When one Kr atom in low-k organosilicate glass (SiCOH) with a 2:3 CH3:Si ratio (Si27C18O45H54 supercell) (at the saddle point of the hop through one cell's limiting aperture, centered 1.78 Å from the closest atom of the undeformed glass, nearest contact Kr–H 2.72 Å) is calculated with r2SCAN+rVV10 (remark: the glass is a bond-switching model; one of the path's saddles is unconfirmed, so the barrier may be too low), the harmonic wavenumber of the guest with the glass held still (highest mode) is 90 cm-1 and the harmonic wavenumber of the guest with the glass held still (2nd highest mode) is 70 cm-1. We ran r2SCAN+rVV10 on one H2O molecule in organosilica glass (SiCOH) with Si:CH3 = 3:1 (model composition Si30C10O55H30) (at the transition state in the bottleneck of one simulation cell, within a ring of 13 Si and 13 O, centered 1.35 Å from the nearest atom of the unperturbed glass, shortest contact H···O 1.80 Å) (remark: the glass is a bond-switching model; one of the path's saddles is unconfirmed, so the barrier may be too low; a lower path may be missing) and found that its harmonic wavenumber of the guest with the glass held still (7th highest mode) is 230 cm-1 and its harmonic wavenumber of the guest with the glass held still (8th highest mode) is 150 cm-1. We ran r2SCAN+rVV10 on one triplet O2 molecule in amorphous Si28B6P4O75 (BPSG, 3 B : 2 P : 14 Si) (most favorable site in one cell, center to nearest glass atom 2.84 Å before insertion, shortest contact after insertion 2.87 Å for O–O, no thermal motion) (remark: the glass is a bond-switching model; the search can miss sites where the gas takes an electron or reacts) and found that its harmonic wavenumber of the guest with the glass held still (highest mode) is 1640 cm-1, its harmonic wavenumber of the guest with the glass held still (2nd highest mode) is 150 cm-1, its harmonic wavenumber of the guest with the glass held still (3rd highest mode) is 100 cm-1, its harmonic wavenumber of the guest with the glass held still (4th highest mode) is 90 cm-1, its harmonic wavenumber of the guest with the glass held still (5th highest mode) is 60 cm-1 and its harmonic wavenumber of the guest with the glass held still (6th highest mode) is 50 cm-1. We ran r2SCAN+rVV10 on one NH3 molecule in FSG dielectric (SiOF) with [F] = 7 at.% (Si36F8O68) (at rest in the deepest energy well of a single cell, centered 2.16 Å from the closest atom of the undisturbed matrix, with a closest contact of 2.01 Å between H and F) (remark: the glass is a bond-switching model) and found that its harmonic wavenumber of the guest with the glass held still (7th highest mode) is 750 cm-1, its harmonic wavenumber of the guest with the glass held still (8th highest mode) is 720 cm-1, its harmonic wavenumber of the guest with the glass held still (9th highest mode) is 340 cm-1, its harmonic wavenumber of the guest with the glass held still (10th highest mode) is 240 cm-1, its harmonic wavenumber of the guest with the glass held still (11th highest mode) is 210 cm-1 and its harmonic wavenumber of the guest with the glass held still (12th highest mode) is 200 cm-1. We ran r2SCAN+rVV10 on one He atom in Ta2O5 glass (at rest in the deepest energy well of a single cell, centered 2.41 Å from the closest atom of the undisturbed matrix, with a closest contact of 2.46 Å between He and O) (remark: a learned potential made the glass) and found that its harmonic wavenumber of the guest with the glass held still (highest mode) is 310 cm-1, its harmonic wavenumber of the guest with the glass held still (2nd highest mode) is 210 cm-1 and its harmonic wavenumber of the guest with the glass held still (3rd highest mode) is 100 cm-1. When one H2 molecule in densified a-SiO2 (at rest in the deepest energy well of a single cell, centered 2.7 Å from the closest atom of the undisturbed matrix, with a closest contact of 2.47 Å between H and O) is calculated with r2SCAN+rVV10 (remark: the glass is a bond-switching model), the harmonic wavenumber of the guest with the glass held still (highest mode) is 4370 cm-1, the harmonic wavenumber of the guest with the glass held still (2nd highest mode) is 410 cm-1, the harmonic wavenumber of the guest with the glass held still (3rd highest mode) is 380 cm-1, the harmonic wavenumber of the guest with the glass held still (4th highest mode) is 240 cm-1, the harmonic wavenumber of the guest with the glass held still (5th highest mode) is 220 cm-1 and the harmonic wavenumber of the guest with the glass held still (6th highest mode) is 140 cm-1. When one NH3 molecule in organosilicate glass (SiCOH) with CH3/Si = 1 (Si22C22O33H66 model) (at the transition state in the bottleneck of one cell, centered 2.1 Å from the nearest atom of the unperturbed glass, shortest contact H···H 2.14 Å) is calculated with r2SCAN+rVV10 (remark: the glass is a bond-switching model; the gas only turns or shifts at the saddle; one of the path's saddles is unconfirmed, so the barrier may be too low; a lower path may be missing), the harmonic wavenumber of the guest with the glass held still (7th highest mode) is 400 cm-1, the harmonic wavenumber of the guest with the glass held still (8th highest mode) is 300 cm-1, the harmonic wavenumber of the guest with the glass held still (9th highest mode) is 230 cm-1, the harmonic wavenumber of the guest with the glass held still (10th highest mode) is 170 cm-1 and the harmonic wavenumber of the guest with the glass held still (11th highest mode) is 140 cm-1. When one N2 molecule in phosphosilicate glass (PSG) with P:Si = 1:8 (Si32P4O74 model) (at rest in the deepest energy well of a single cell, centered 2.73 Å from the closest atom of the undisturbed matrix, with a closest contact of 2.74 Å between N and O) is calculated with r2SCAN+rVV10 (remark: the glass is a bond-switching model), the harmonic wavenumber of the guest with the glass held still (highest mode) is 2500 cm-1, the harmonic wavenumber of the guest with the glass held still (2nd highest mode) is 180 cm-1, the harmonic wavenumber of the guest with the glass held still (3rd highest mode) is 160 cm-1, the harmonic wavenumber of the guest with the glass held still (4th highest mode) is 120 cm-1, the harmonic wavenumber of the guest with the glass held still (5th highest mode) is 80 cm-1 and the harmonic wavenumber of the guest with the glass held still (6th highest mode) is 50 cm-1. When one Ar atom in amorphous HfO2 (at one cell's lowest site, centred 2.34 Å from the nearest atom of the undisturbed glass, closest contact Ar to O 2.57 Å, at rest) is calculated with r2SCAN+rVV10 (remark: a learned potential made the glass; bonds of the glass change), the harmonic wavenumber of the guest with the glass held still (highest mode) is 250 cm-1, the harmonic wavenumber of the guest with the glass held still (2nd highest mode) is 220 cm-1 and the harmonic wavenumber of the guest with the glass held still (3rd highest mode) is 140 cm-1. We ran r2SCAN+rVV10 on one HCl molecule in a-C:H network whose H atomic fraction is 36% (represented by C96H54) (at one cell's bottleneck, in a ring of 27 C atoms, centred 1.48 Å from the nearest atom of the undisturbed glass, closest contact H to C 1.45 Å, at the transition state) (remark: the glass is a bond-switching model; for the intact gas, which may also react with the glass) and found that its harmonic wavenumber of the guest with the glass held still (highest mode) is 1980 cm-1, its harmonic wavenumber of the guest with the glass held still (2nd highest mode) is 900 cm-1, its harmonic wavenumber of the guest with the glass held still (3rd highest mode) is 520 cm-1, its harmonic wavenumber of the guest with the glass held still (4th highest mode) is 370 cm-1 and its harmonic wavenumber of the guest with the glass held still (5th highest mode) is 240 cm-1. When one H2O molecule in a-SiCN:H with 39 at.% H (modeled as Si36N22C28H54) (at the transition state in the bottleneck of one cell, centered 2.03 Å from the nearest atom of the unperturbed glass, shortest contact H···H 1.46 Å) is calculated with r2SCAN+rVV10 (remark: the glass is a bond-switching model; for the intact gas, which may also react with the glass), the harmonic wavenumber of the guest with the glass held still (highest mode) is 3800 cm-1, the harmonic wavenumber of the guest with the glass held still (2nd highest mode) is 3580 cm-1, the harmonic wavenumber of the guest with the glass held still (3rd highest mode) is 1600 cm-1, the harmonic wavenumber of the guest with the glass held still (4th highest mode) is 470 cm-1, the harmonic wavenumber of the guest with the glass held still (5th highest mode) is 320 cm-1 and the harmonic wavenumber of the guest with the glass held still (6th highest mode) is 240 cm-1. We ran r2SCAN+rVV10 on one CH4 molecule in Si4O5N2 glass (at one cell's bottleneck, in a ring of 6 Si, 1 N and 5 O atoms, centred 1.97 Å from the nearest atom of the undisturbed glass, closest contact H to N 2.04 Å, at the transition state) (remark: a learned potential made the glass) and found that its harmonic wavenumber of the guest with the glass held still (7th highest mode) is 1430 cm-1, its harmonic wavenumber of the guest with the glass held still (8th highest mode) is 1340 cm-1, its harmonic wavenumber of the guest with the glass held still (9th highest mode) is 1300 cm-1, its harmonic wavenumber of the guest with the glass held still (10th highest mode) is 690 cm-1, its harmonic wavenumber of the guest with the glass held still (11th highest mode) is 540 cm-1 and its harmonic wavenumber of the guest with the glass held still (12th highest mode) is 440 cm-1. When one H2O molecule in InGaZnO4 glass (at rest in the deepest energy well of a single cell, centered 2.01 Å from the closest atom of the undisturbed matrix, with a closest contact of 1.46 Å between H and O) is calculated with r2SCAN+rVV10 (remark: a learned potential made the glass; for the intact gas, which may also react with the glass), the harmonic wavenumber of the guest with the glass held still (highest mode) is 2920 cm-1, the harmonic wavenumber of the guest with the glass held still (2nd highest mode) is 2630 cm-1, the harmonic wavenumber of the guest with the glass held still (3rd highest mode) is 1500 cm-1, the harmonic wavenumber of the guest with the glass held still (4th highest mode) is 1130 cm-1, the harmonic wavenumber of the guest with the glass held still (5th highest mode) is 980 cm-1 and the harmonic wavenumber of the guest with the glass held still (6th highest mode) is 890 cm-1. When one Cl2 molecule in amorphous sp²-BN (at rest in the deepest energy well of a single cell, centered 2.63 Å from the closest atom of the undisturbed matrix, with a closest contact of 2.40 Å between Cl and N) is calculated with r2SCAN+rVV10 (remark: the glass is a bond-switching model; for the intact gas, which may also react with the glass), the harmonic wavenumber of the guest with the glass held still (highest mode) is 400 cm-1, the harmonic wavenumber of the guest with the glass held still (2nd highest mode) is 240 cm-1, the harmonic wavenumber of the guest with the glass held still (3rd highest mode) is 190 cm-1, the harmonic wavenumber of the guest with the glass held still (4th highest mode) is 150 cm-1, the harmonic wavenumber of the guest with the glass held still (5th highest mode) is 120 cm-1 and the harmonic wavenumber of the guest with the glass held still (6th highest mode) is 90 cm-1. We ran r2SCAN+rVV10 on one Kr atom in a-SiO2 (1 OH per 6 Si, Si36O75H6 supercell) (at the transition state in the bottleneck of one simulation cell, within a ring of 7 Si and 7 O, centered 2.16 Å from the nearest atom of the unperturbed glass, shortest contact Kr···O 2.75 Å) (remark: the glass is a bond-switching model) and found that its harmonic wavenumber of the guest with the glass held still (highest mode) is 180 cm-1 and its harmonic wavenumber of the guest with the glass held still (2nd highest mode) is 110 cm-1. We ran r2SCAN+rVV10 on one H2O molecule in Si2N2O glass (at rest in the deepest energy well of a single cell, centered 2.05 Å from the closest atom of the undisturbed matrix, with a closest contact of 1.91 Å between O and Si) (remark: a learned potential made the glass; for the intact gas, which may also react with the glass) and found that its harmonic wavenumber of the guest with the glass held still (highest mode) is 3650 cm-1, its harmonic wavenumber of the guest with the glass held still (2nd highest mode) is 3500 cm-1, its harmonic wavenumber of the guest with the glass held still (3rd highest mode) is 1540 cm-1, its harmonic wavenumber of the guest with the glass held still (4th highest mode) is 830 cm-1, its harmonic wavenumber of the guest with the glass held still (5th highest mode) is 630 cm-1 and its harmonic wavenumber of the guest with the glass held still (6th highest mode) is 470 cm-1.